Computed values

Crystal & System & Method & Remark & Result \\
\hline
alpha-cristobalite SiO2 (101) surface carrying 4.9 × 10¹⁴ single silanols/cm² & band of the torsion of OH bonded to Hf (one mode per cell) at the reacting site before the step Hf-O-H* + InMe3 → Hf-O-InMe2* + CH4 (earlier: HfCl4 binds at O-H and loses Cl as HCl, then H2O replaces the grafted group's Cl with OH, releasing HCl (three times)), A_cell = 1.6 nm² & r2SCAN+rVV10 & such values missed their lab check in r2SCAN+rVV10; less sure, as it couples to atoms that were held & harmonic wavenumber 429 cm⁻¹; ω_harm (D in place of H) 328 cm⁻¹ \\
β-Si3N4(0001) with OH and NH coverages of 6.0 and 6.0 nm⁻² & band of the N-H stretch of weakly hydrogen-bonded NH bonded to two Si (one mode per cell) at the reacting site after the step O-H* + SiMe3(NMe2) → O-SiMe3* + HNMe2, A_cell = 1.5 nm² & r2SCAN+rVV10 & such values missed their lab check in r2SCAN+rVV10; the product may have lower forms & harmonic wavenumber 3530 cm⁻¹; ω_harm (D in place of H) 2578 cm⁻¹ \\
Ru(0001), with a quarter layer of O in hcp hollows (2×2) & band of the symmetric C-H stretch of CH3 bonded to Ru (one mode per cell) at the reacting site after the step InMe3 → InMe2* + Me*, 1.0 nm² cell & rev-vdW-DF2 & such values missed their lab check in r2SCAN+rVV10; the product may have lower forms & harmonic wavenumber 2869 cm⁻¹ \\
aminated monoclinic HfO2(001), with 3.8 bridging NH2 and 3.8 bridging OH per nm² & band of the O-H stretch of hydrogen-bonded OH bonded to three Hf (one mode per cell) at the reacting site after the step N-H* + HfCl4 → N-HfCl3* + HCl, 1.1 nm² cell & GGA-PBEsol & such values missed their lab check in r2SCAN+rVV10; the product may have lower forms & harmonic wavenumber 3336 cm⁻¹ \\